Task: estimate the DFT-r2SCAN result for Cu2 Ga7 Y3 (Cmmm).
Answer: K0 88 GPa